Task: estimate the r2SCAN+rVV10 with HSE06 band edges result for a vertical WTeSe/PtSTe heterostructure of monolayers.
Answer: electron barrier from the lower sheet into the upper -0.108 eV

Task: estimate the HSE06+SOC result for the In0.25Ga0.75As0.625Sb0.375–GaSb0.9375P0.0625 heterointerface (substrate: GaSb0.9375P0.0625(001)).
Answer: electron barrier from the first layer into the second 0.525 eV, hole barrier from the first layer into the second -0.118 eV, calculated first layer's gap 0.208 eV and calculated second layer's gap 0.616 eV

Q: What does r2SCAN+rVV10 with HSE06 band edges give for Pm-3m CoAl(110) on P63mc CdS(11-20) (remark: this method failed a lab check: a barrier's change between two metals on one substrate)?
A: The electron barrier is -0.123 eV and the hole barrier is 2.31 eV.

Task: estimate the r2SCAN+rVV10 result for YCuS2 (001) [Pnma]/SnSe (100) [Pnma].
Answer: work of separation 0.370 J/m², shortest distance across 2.59 Å and interface dipole 0.150 eV

Task: estimate the r²SCAN result for Mg3TeO6 (R-3).
Answer: magnetic moment 0.00 μB per atom

Task: estimate the r2SCAN+rVV10 result for Cu2WS4 (001) [I-42m]/Ge (110) [Fd-3m], lattice match 3.
Answer: work of separation 0.288 J/m², shortest distance across 2.48 Å and interface dipole 0.284 eV

Task: estimate the r2SCAN+rVV10 result for Ba2ZrO4 (001) [I4/mmm]/Ca2Ge (100) [Pnma].
Answer: work of separation 1.17 J/m², shortest distance across 2.19 Å and interface dipole -1.63 eV

Task: estimate the r2SCAN+rVV10 result for PdSi (111) [Pnma]/PdGe (111) [Pnma], lattice match 2.
Answer: work of separation 3.20 J/m², shortest distance across 2.43 Å and contact potential 0.289 eV

Task: estimate the HSE06+SOC result for AlAs0.4375Sb0.5625/InP on InP(001).
Answer: electron barrier from the first layer into the second -0.611 eV, hole barrier from the first layer into the second 0.515 eV, calculated first layer's gap 1.48 eV and calculated second layer's gap 1.38 eV

Task: estimate the r2SCAN+rVV10 result for MgGeN2 (100) [Pna21]/Li2CN2 (101) [I4/mmm].
Answer: work of separation 1.06 J/m², shortest distance across 1.82 Å and interface dipole 2.41 eV

Task: estimate the r2SCAN+rVV10 result for Ru (10-10) [P63/mmc]/NdS (100) [Fm-3m].
Answer: work of separation 2.91 J/m², shortest distance across 2.32 Å and contact potential 2.38 eV

Q: What does r2SCAN+rVV10 give for NaF (100) [Fm-3m]/BaS3 (001) [P-421m]?
A: The work of separation is 0.154 J/m², the shortest distance across is 2.97 Å and the interface dipole is -0.401 eV.

Q: What does r²SCAN give for ScAlCO (P63mc)?
A: The density is 3.58 g/cm³, the energy above competing phases is -36 meV/atom and the cohesive energy is 6.45 eV/atom.

Q: What does r2SCAN+rVV10 with HSE06 band edges give for a vertical WSTe/W0.75Mo0.25Se2 heterostructure of monolayers?
A: The electron barrier from the lower sheet into the upper is 0.559 eV.

Task: estimate the r2SCAN+rVV10 result for Ba2Nb5O9 (001) [P4/mmm]/CsS (101) [Immm].
Answer: shortest distance across 2.32 Å and interface dipole 1.48 eV

Task: estimate the r2SCAN+rVV10 result for TaMoN (001) [P4/nmm]/ScNbO4 (010) [P2/c].
Answer: shortest distance across 2.08 Å and interface dipole -0.911 eV

Q: What does r2SCAN+rVV10 give for Nb2O5 (111) [C2/c]/CdS (11-20) [P63mc]?
A: The work of separation is 0.516 J/m², the shortest distance across is 2.24 Å and the interface dipole is 0.310 eV.

Q: What does r²SCAN give for Ni2N (P4/mmm)?
A: The bulk modulus is 248 GPa.

Q: What does HSE06+SOC give for Zn0.6875Mg0.3125S/ZnSe0.8125Te0.1875 on GaAs(001)?
A: The electron barrier from the first layer into the second is -0.168 eV, the hole barrier from the first layer into the second is -1.18 eV, the calculated first layer's gap is 3.35 eV and the calculated second layer's gap is 2.01 eV.

Task: estimate the HSE06+SOC result for the GaP0.875As0.125–Al0.8125Ga0.1875As0.875P0.125 heterointerface (substrate: GaAs(001)).
Answer: electron barrier from the first layer into the second 0.0758 eV, hole barrier from the first layer into the second 0.277 eV, calculated first layer's gap 1.61 eV and calculated second layer's gap 1.97 eV

Task: estimate the r2SCAN+rVV10 with HSE06 band edges result for Ge2ON2 (010) [Cmc21] covered by GaN (10-10) [P63mc], lattice match 2.
Answer: valence offset (film less substrate) 0.883 eV and conduction offset (film less substrate) -0.376 eV

Task: estimate the r2SCAN+rVV10 with HSE06 band edges result for MgBr2 (0001) [P-3m1] covered by LaYO3 (110) [Pnma].
Answer: valence offset (film less substrate) 2.63 eV and conduction offset (film less substrate) 3.52 eV

Task: estimate the r2SCAN+rVV10 with HSE06 band edges result for R-3m PtCoO2(01-12) on F-43m GaN(110) (remark: this method failed a lab check: a barrier's change between two metals on one substrate).
Answer: electron barrier 1.01 eV and hole barrier 1.99 eV

Task: estimate the r2SCAN+rVV10 with HSE06 band edges result for a vertical GaSe/PdS2 heterostructure of monolayers (remark: this method failed a lab check: barrier for holes).
Answer: hole barrier from the lower sheet into the upper 0.159 eV